Computed values

α-Al2O3 (surface orientation (0001), no adsorbates), ordered monolayer of the amine C18H39N (R-NH2 → RNH2*, R = octadecyl), 5.11 × 10¹⁴ molecules/cm², 1 per cell
functional: rev-vdW-DF2
remark: this kind of calculation missed its lab check; such tilts were far too large
chain tilt with respect to the substrate normal: 30 degrees